| compound | symmetry | system | theory | remark | result |
|---|---|---|---|---|---|
| LaCuPb | P63mc | - | r²SCAN | - | mean atomic volume 25.5 Å³/atom |
| MgAl2Se4 | I-4 | - | r²SCAN+D3(BJ) | - | electron effective mass 0.32 m₀ |
| AuNiS2 | R-3m | - | PBEsol | without LO-TO splitting | highest phonon wavenumber at q = 0 (without LO–TO splitting) 419 1/cm |
| LaAg3In2 | Cmmm | - | PET-MAD-S 1.6 (machine-learned potential) | - | incompressibility 75 GPa |
| ZrTeS4 | P2/m | - | rev-vdW-DF2 | - | incompressibility 34 GPa |
| TlMgInCl6 | P312 | - | r²SCAN | - | min. optical phonon freq. at Γ (imag. as negative) 39.99 1/cm |
| SrSnSe2 | Cm | - | HSE06 | - | mean atomic volume 29.9 Å³/atom |
| Ge3STe2 | Cm | - | PBEsol | - | incompressibility 44 GPa |
| Sc2In2YN5 | C2/m | - | r²SCAN | - | harmonic average of the effective mass of holes over crystal directions 0.661 m₀ |
| AgCd2InS4 | I-42m | - | PBEsol | - | c13 55.78 GPa; c33 74.39 GPa; c44 24.69 GPa; Poisson's ratio νH in the Hill approximation 0.376; vL (polycrystal) 4.148 km s⁻¹; S-wave velocity of the polycrystalline material 1.852 km s⁻¹ |
| GeBiTe3 | R-3 | - | HSE06+D3(BJ) | - | min. optical phonon freq. at Γ (imag. as negative) 31.58 1/cm |
| W6GeSi2 | P-62m | fixed Ti6GeSi2 cell | HSE06 | - | DOS near EF (about ±0.2 eV) 0.417 states/eV per atom |